At the PBEsol level, the band of the antisymmetric Hf-O stretch of O bonded to two Al and Hf (mixed with the bend of OH bonded to two Al; skeletal bend at Al bonded to six O; the lower in wavenumber of 2 such; one mode per cell) at the reacting site after the step O-H* + (O)2HfCl2* → (O)3HfCl* + HCl (earlier: HfCl4 binds at O-H and loses Cl as HCl, then the grafted group loses Cl as HCl to another O-H) on OH-terminated α-Al2O3(0001) with 15.3 bridging OH nm⁻² (1.4 nm² cell) (remark: the product may have lower forms) shows an average length of the stretching bonds of 1.923 Å.
According to rev-vdW-DF2, the band of the Si-O stretch of OH bonded to Si (one mode per cell) at the reacting site after the step O-H* + GaMe3 → O-GaMe2* + CH4 on OH-terminated α-cristobalite SiO2(101) with 4.9 single Si-OH groups per nm² (1.6 nm² cell) (remark: the product may have lower forms) has an average length of the stretching bonds of 1.642 Å.
At the r2SCAN+rVV10 level, the band of the Si-Cl stretch of Cl bonded to Si (one mode per cell) on Si(111), with one Cl on each top Si atom (1.2 nm² cell) shows an average length of the stretching bonds of 2.060 Å and a bond-projected interatomic force constant in Cartesian coordinates of 14.7 eV/Å².
At the PBEsol level, the band of the O-H stretch of hydrogen-bonded OH bonded to Ga and In (one mode per cell) at the reacting site before the step O-H* + O-AlMe2* → (O)2AlMe* + CH4 (earlier: AlMe3 monomer binds at O-H and loses Me as CH4) on a-InGaZnO4 surface at a coverage of 6.9 OH/nm² (1.2 nm² cell) (remark: one small patch, and a learned potential made the glass) shows an average length of the stretching bonds of 0.996 Å.
At the rev-vdW-DF2 level, the band of the Al-O stretch of O bonded to Al and two Hf (mixed with the skeletal bend at Hf bonded to C and six O; one mode per cell) at the reacting site after the step O-H* + AlMe3 → O-AlMe2* + CH4 on OH-covered monoclinic HfO2(-111) (2.3 terminal OH nm⁻², 2.3 bridging OH nm⁻²) (1.3 nm² cell) (remark: the product may have lower forms) shows an average length of the stretching bonds of 1.788 Å.
At the r2SCAN+rVV10 level, the band of the antisymmetric N-H stretch of NH2 bonded to two Ru (one mode per cell) at the reacting site before the step NH2* → NH* + H* (earlier: NH2 is adsorbed alone) on clean Ru(0001) surface (1.0 nm² cell) shows an average length of the stretching bonds of 1.017 Å and a bond-projected interatomic force constant in Cartesian coordinates of 39.7 eV/Å².
According to PBEsol, the band of the symmetric C-H stretch of CH2 bonded to C and Ru (2 modes per cell) at the reacting site after the step Ru(dmbd)(CO)3 → Ru(dmbd)(CO)2* + CO (dmbd = 2,3-dimethylbutadiene) on (0001) face of beta-Si3N4 carrying 6.0 NH2 sites and 6.0 NH sites per nm² (1.5 nm² cell) (remark: the product may have lower forms) has an average length of the stretching bonds of 1.097 Å.
At the rev-vdW-DF2 level, the band of the Hf-N stretch of N bonded to two C and Hf (mixed with the N-C stretch of CH2 bonded to C and N; the lower in wavenumber of 2 such; one mode per cell) at the reacting site after the step Ge-H* + Hf(NEtMe)4 → Ge-Hf(NEtMe)3* + HNEtMe on (2×1)-reconstructed Ge(100) surface with each dimer atom capped by a single H (1.3 nm² cell) (remark: the product may have lower forms) shows an average length of the stretching bonds of 2.015 Å.
At the PBEsol level, the band of the C-H stretch of CH3 bonded to Al and Mo (the higher in wavenumber of 2 such; one mode per cell) at the reacting site after the step AlMe3 → AlMe2* + Me* on clean Mo(110) surface (1.1 nm² cell) (remark: the product may have lower forms) shows an average length of the stretching bonds of 1.106 Å.